Calculated properties

compound  case  theory  remark  result
4H-SiC (P63mc) with Zn on 1.56% of the Si sites (7.6×10²⁰ cm⁻³)  periodic array of neutral dopants, site beside 4 C (hexagonal), at the undoped r2SCAN lattice, site symmetry 3m, no spin-orbit coupling  r²SCAN  not checked against measurements; another form is close in energy, and other methods may prefer it; the valence band edge is ill-defined  calculated ⟨E⟩ − E_v of the minority-spin impurity band in the bandgap 0.28 eV; calculated offset from the valence band maximum to the lower edge of the minority-spin in-gap dopant band 0.03 eV; calculated E_top − E_VBM of the minority-spin in-gap impurity band 0.54 eV; minority-spin in-gap impurity band filling 34 %; proportion of the impurity-induced minority-spin gap states residing on zinc 16 %; projection of the spin-down (minority) in-gap impurity band onto the atoms adjacent to Zn 37 %
AlP (F-43m) with Cd on 1.56% of the Al sites (3.8×10²⁰ cm⁻³)  periodic array of neutral dopants, at the undoped r2SCAN lattice, no spin-orbit coupling  LAK on r2SCAN geometries  not checked against measurements; its carriers are neither clearly free nor bound; the valence band edge is ill-defined  calculated ⟨E⟩ − E_v of the minority-spin impurity band in the bandgap 0.09 eV; calculated offset from the valence band maximum to the lower edge of the minority-spin in-gap dopant band 0.00 eV; calculated E_top − E_VBM of the minority-spin in-gap impurity band 0.18 eV; minority-spin in-gap impurity band filling 66 %; proportion of the impurity-induced minority-spin gap states residing on cadmium 9 %; projection of the spin-down (minority) in-gap impurity band onto the atoms adjacent to Cd 35 %
SiGe (F-43m) with Cd replacing 3.12% of the Ge atoms (7.3×10²⁰ cm⁻³)  chemically ordered alloy, periodic neutral impurities, r2SCAN lattice of the undoped host, spin-orbit coupling neglected  LAK on r2SCAN geometries  not checked against measurements; its carriers are neither clearly free nor bound; the valence band edge is ill-defined  calculated ⟨E⟩ − E_v of the minority-spin impurity band in the bandgap 0.18 eV; calculated offset from the valence band maximum to the lower edge of the minority-spin in-gap dopant band 0.02 eV; calculated E_top − E_VBM of the minority-spin in-gap impurity band 0.45 eV; minority-spin in-gap impurity band filling 23 %; proportion of the impurity-induced minority-spin gap states residing on cadmium 16 %; projection of the spin-down (minority) in-gap impurity band onto the atoms adjacent to Cd 26 %